[hybrid DFT (HSE06)] trigonal CrWCN (P3m1): density of states within about 0.2 eV of the Fermi level = 0.411 states/eV per atom, mean Fermi velocity = 4.189 10⁵ m/s
[r2SCAN+rVV10] hexagonal Ti3Co2Cu3 (P-62m): density of states within about 0.2 eV of the Fermi level = 0.570 states/eV per atom
[DFT (r2SCAN)] SrAg2GaGe (I4mm): density of states within about 0.2 eV of the Fermi level = 0.370 states/eV per atom
[DFT (LDA)] WMoAl2 (P4mm), (110) surface, 4.6 Å film: density of states within about 0.2 eV of the Fermi level = 0.400 states/eV per atom
[WC] La2ScAg (P4mm), (110) surface, 20.1 Å film: density of states within about 0.2 eV of the Fermi level = 1.375 states/eV per atom
[MVS] tetragonal Zr4CN3 (110) surface (P4/mmm), 11.5 Å slab: density of states within about 0.2 eV of the Fermi level = 0.342 states/eV per atom
[DFT (LDA)] YNiAl4Ge2 (R-3m): density of states within about 0.2 eV of the Fermi level = 0.209 states/eV per atom
[DFT (r2SCAN)] AuSnBi (F-43m) (remark: doubtful): density of states within about 0.2 eV of the Fermi level = 0.371 states/eV per atom
[hybrid DFT (HSE06)] NbRh (P2/m): density of states within about 0.2 eV of the Fermi level = 0.775 states/eV per atom
[hybrid DFT (HSE06)] trigonal HfTaNb (11-20) surface (P3m1), 7.0 Å slab: density of states within about 0.2 eV of the Fermi level = 0.969 states/eV per atom
[hybrid DFT (HSE06)] Ti2Pd2Ag (P4/mbm): density of states within about 0.2 eV of the Fermi level = 0.503 states/eV per atom
[DFT (LDA)] YGeS (P4/nmm), (101) surface, 13.7 Å film: density of states within about 0.2 eV of the Fermi level = 0.184 states/eV per atom
[DFT (r2SCAN)] orthorhombic Ni5Si2 (110) surface (Cccm), 10.0 Å slab: density of states within about 0.2 eV of the Fermi level = 0.677 states/eV per atom
[r2SCAN+rVV10] cubic La6NiSn2 (111) surface (Fm-3m), 5.9 Å slab: density of states within about 0.2 eV of the Fermi level = 1.299 states/eV per atom
[mBEEF] tetragonal ZrNi2In5 (100) surface (I4/mmm), 10.8 Å slab: density of states within about 0.2 eV of the Fermi level = 0.532 states/eV per atom
[hybrid DFT (HSE06)] monoclinic Pd4Au2Cu5 (100) surface (C2/m), 6.4 Å slab (remark: doubtful): density of states within about 0.2 eV of the Fermi level = 0.245 states/eV per atom
[hybrid DFT (HSE06)] Cu4Al (P-3m1): density of states within about 0.2 eV of the Fermi level = 0.218 states/eV per atom
[DFT-PBEsol] rhombohedral V3Mo3Sb2 (10-10) surface (R32), 10.1 Å slab: density of states within about 0.2 eV of the Fermi level = 0.872 states/eV per atom
[DFT-PBEsol] orthorhombic Ca3Mg2In3 (Immm): density of states within about 0.2 eV of the Fermi level = 0.433 states/eV per atom, shear modulus (Hill average) = 25.86 GPa, Young's modulus (Hill average) = 62.75 GPa, Poisson's ratio (Hill average) = 0.213, longitudinal speed of sound in a polycrystal = 4.135 km/s, transverse speed of sound in a polycrystal = 2.496 km/s
[TASK] Ta3W2Mo (Cmmm), (010) surface, 20.3 Å film: density of states within about 0.2 eV of the Fermi level = 0.723 states/eV per atom
[DFT-PBEsol] cubic TiNb (Pm-3m): density of states within about 0.2 eV of the Fermi level = 1.917 states/eV per atom, mean Fermi velocity = 3.941 10⁵ m/s
[BEEF-vdW] rhombohedral MgNi2Cu3 (0001) surface (R-3m), 12.5 Å slab (remark: doubtful): density of states within about 0.2 eV of the Fermi level = 0.731 states/eV per atom
[hybrid DFT (HSE06)] tetragonal Mg2Y3In (110) surface (P4/mmm), 8.0 Å slab: density of states within about 0.2 eV of the Fermi level = 0.822 states/eV per atom
[DFT-PBEsol] hexagonal BaCuBi (P-6m2): density of states within about 0.2 eV of the Fermi level = 0.318 states/eV per atom, mean Fermi velocity = 2.120 10⁵ m/s, shear modulus (Hill average) = 25.99 GPa, Young's modulus (Hill average) = 65.20 GPa, elastic constant C11 = 91.77 GPa, elastic constant C12 = 38.57 GPa
[DFT-PBEsol] CaPt2AlSi (P4/nmm), (100) surface, 8.3 Å film: density of states within about 0.2 eV of the Fermi level = 0.482 states/eV per atom
[DFT-PBEsol] trigonal Ti2Co2NiSi4 (P-3m1): density of states within about 0.2 eV of the Fermi level = 0.514 states/eV per atom
[WC] trigonal Hf3ZrBi2As2 (11-20) surface (P3m1), 3.9 Å slab: density of states within about 0.2 eV of the Fermi level = 0.634 states/eV per atom
[DFT-PBEsol] hexagonal ZnMoN2 (11-20) surface (P6_3mc), 5.8 Å slab: density of states within about 0.2 eV of the Fermi level = 0.437 states/eV per atom
[N12] cubic TiNi2Sn (110) surface (Fm-3m), 4.3 Å slab: density of states within about 0.2 eV of the Fermi level = 1.171 states/eV per atom
[DFT (r2SCAN)] tetragonal Nb8Pt (I4/mmm): density of states within about 0.2 eV of the Fermi level = 0.784 states/eV per atom
[DFT (r2SCAN)] rhombohedral AgSn2Sb (11-20) surface (R-3m), 6.3 Å slab (remark: doubtful): density of states within about 0.2 eV of the Fermi level = 0.502 states/eV per atom
[DFT (LDA)] hexagonal niobium disilicide: density of states within about 0.2 eV of the Fermi level = 0.380 states/eV per atom